Crystal; Method; Ir–C distance in the transition state, breaking bond [angstrom]; abs(ν_imag) at the TS, rigid slab [cm⁻¹]; Total net Bader charge of the adsorbed species in the TS geometry [e]; ZPVE correction to the forward barrier height [eV]
splitting of chemisorbed Ir(C2H4) into a iridium adatom and adsorbed C2H4 on Ir(211); rev-vdW-DF2; 3.08; 95; -0.08; -0.02